Simulation summary

## orthorhombic ZrRh8Sb2 (Immm, orthorhombic), (0 0 1) surface plane, slab thickness = 12.1 Å
SG4 results
remark: doubtful: it includes the strain energy of another functional's geometry
surface energy σ: 2.06 J m⁻²

## MgPb2S3 (P-3m1), (11-20) surface, 12.0 Å film
HISS results
remark: doubtful: it includes the strain energy of another functional's geometry
surface energy σ: 0.31 J m⁻²

## monoclinic ordered Ga0.5Al0.5P (P21/m, monoclinic), (0 0 1) surface plane, slab thickness = 19.3 Å
HSE results
surface energy σ: 0.43 J m⁻²

## tetragonal ordered Cd0.2Zn0.8O (I-4, tetragonal), (1 0 0) surface plane, slab thickness = 7.3 Å
r²SCAN+D4 results
surface energy σ: 1.68 J m⁻²

## hexagonal TiPd2In (P63/mmc, hexagonal), (11-20) surface plane, slab thickness = 8.7 Å
DFT-LDA results
remark: doubtful: it includes the strain energy of another functional's geometry
surface energy σ: 1.87 J m⁻²

## monoclinic Ba2Y2O5 (C2/m, monoclinic), (0 1 0) surface plane, slab thickness = 4.3 Å
DFT-LDA results
remark: doubtful: it includes the strain energy of another functional's geometry
surface energy σ: 0.77 J m⁻²

## tetragonal Rh4Pt5Zn (P4/mmm, tetragonal), (1 0 1) surface plane, slab thickness = 10.8 Å
MACE-MPA-0 (machine-learned potential) results
surface energy σ: 1.99 J m⁻²

## rhombohedral MgTiN2 (R-3m, rhombohedral), (11-20) surface plane, slab thickness = 7.5 Å
MACE-MPA-0 (machine-learned potential) results
surface energy σ: 2.41 J m⁻²

## tetragonal Ta3WMn2 (P4/mmm, tetragonal), (1 1 0) surface plane, slab thickness = 8.7 Å
r²SCAN+rVV10 results
surface energy σ: 3.44 J m⁻²

## hexagonal chromium monogermanide (CrGe) (P6/mmm, hexagonal), (10-10) surface plane, slab thickness = 14.3 Å
GGA-PBEsol results
surface energy σ: 2.04 J m⁻²

## MgHfZn2 (Fm-3m), (110) surface, 9.1 Å film
r²SCAN+SOC results
surface energy σ: 1.39 J m⁻²

## tetragonal VCo3Ga2 (P4/mmm, tetragonal), (1 1 0) surface plane, slab thickness = 7.6 Å
HSE results
remark: doubtful: it includes the strain energy of another functional's geometry
surface energy σ: 2.15 J m⁻²